compound	symmetry	case	theory	ionization potential [eV]
Ge2 Sn1	C2/m	(001) surface plane, hydrogen-terminated film, 8.2 Å thick	GGA-PBEsol	4.23
Mg2 Nb2 O7	C2/m	(110) surface plane, film 15.5 angstroms in thickness	DFT-LDA	7.48